Al3Ni2PdZr3 (P-62m) | r2SCAN | formation energy -0.70 eV/atom
Ir5SiTi2 (Pbam) | r2SCAN | bulk modulus 295 GPa
FeHf2 (I4/mcm) | r2SCAN | mean Bader basin volume (Hf) 17.4 Å³ | mean Bader basin volume (Fe) 19.5 Å³
AgCu8Sc3 (P3m1) | r2SCAN | states at the Fermi level per eV per atom of its element (Sc 3d) 1.20 | states at the Fermi level per eV per atom of its element (Cu 3d) 0.16 | states at the Fermi level per eV per atom of its element (Ag 4d) 0.039
CoFeGeZn (I-4m2) | r2SCAN | formation energy 0.06 eV/atom
Fe6In6Sc (Immm) | r2SCAN | electrons per atom (filled shells, Sc 3d) 2.0 | band centre from the Fermi level (filled shells, Sc 3d) -1.60 eV | electrons per atom (filled shells, Fe 3d) 6.7 | band centre from the Fermi level (filled shells, Fe 3d) -2.50 eV | electrons per atom (filled shells, In 5s) 1.2 | band centre from the Fermi level (filled shells, In 5s) -5.85 eV
EuGdMg2 (P4/mmm) | r2SCAN | quadrupole coupling size (Gd) 176 MHz | highest NQR line (Gd) 88.3 MHz | field gradient Vzz (Mg) -0.23 ×10²¹ V/m² | field gradient's asymmetry (Mg) 0.32 | quadrupole coupling size (Mg) 1.09 MHz | highest NQR line (Mg) 0.321 MHz
AlCu4Ga3La2 (P-4m2) | r2SCAN | volume 18.4 Å³/atom